First-principles data

Formula & Case & Method & Remark & Result \\
\hline
α-cristobalite SiO2(101) terminated by 4.9 non-geminal single silanol groups per nm² & reaction O-BMe2* + O3 → O-BMe(OOOMe)* (oxidant's insertion; following O-H* + BMe3 → O-BMe2* + CH4; the grafted B is bonded to one O of the surface), 1.63 nm² slab cell & RPBE//r²SCAN+rVV10 & not checked against measurements; a barrierless path may exist; a lower path may exist; one determinant describes ozone poorly; other bonds change too & energy barrier measured from the adsorbed state 0.13 eV; energy of the transition state above the separated reactants 0.32 eV; reverse barrier 2.66 eV; max(Ej − Ei) over all states i and later states j of the reaction path 0.32 eV \\
Ge(110) surface with each topmost Ge atom bonded to one H atom & etch step (*Ge)Ge(OH)3 + H2O(g) + NH3(g) → *GeH + Ge(OH)4(g) + NH3(g) (H2O breaking the last Ge-Ge back bond, with NH3 as the proton's relay; once the site has reacted with 2 H2O), periodic slab with a lateral area of 1.36 nm² & rev-vdW-DF2//r²SCAN+rVV10 & r2SCAN+rVV10 missed its lab check on barriers & activation energy Ea with respect to the adsorbed reactant state 0.86 eV; ΔETS vs. isolated reactants -0.12 eV; overall activation energy (maximum energy rise from any state to any later state, desorption included) 0.86 eV \\
H:Si(100)-2×1 with both atoms of every dimer singly terminated & reaction Si-H* + Zr(NEtMe)4 → Si-Zr(NEtMe)3* + HNEtMe (ligand exchange on a hydrogen-ended surface), periodic cell with a 1.18 nm² cross section & r²SCAN+rVV10 & not checked against measurements; crowded by its periodic images; the saddle covers only part of the step & reaction barrier with respect to the adsorbed initial state 0.49 eV; ΔETS (vs. separated reactants) -0.34 eV; reverse barrier from the adsorbed products 0.31 eV \\
otherwise unpassivated GaP(110) surface & reaction PHC(CH3)3* → PH* + H* + CH2C(CH3)2(g) (β-hydride elimination; the group's β H atom goes to a surface P atom that is bonded to its site) at two bonded surface atoms (Ga-PHC(CH3)3 and P-H), 1.25 nm² slab cell & RPBE//r²SCAN+rVV10 & not checked against measurements & reaction barrier 2.88 eV; reverse barrier from the adsorbed products 1.60 eV \\
β-Si3N4(0001) with 6.0 NH2 and 6.0 NH per nm² & reaction N-H* + PO(OMe)3 → N-PO(OMe)2* + MeOH (first ligand exchange), 1.50 nm² cell & HSE06-D3(BJ)//r²SCAN+rVV10 & r2SCAN+rVV10 missed its lab check on barriers & reaction barrier with respect to the adsorbed initial state 1.74 eV; ΔETS (vs. separated reactants) 1.04 eV; reverse barrier from the adsorbed products 1.83 eV; overall activation energy (maximum energy increase from any state to any later state, including desorption) 1.74 eV \\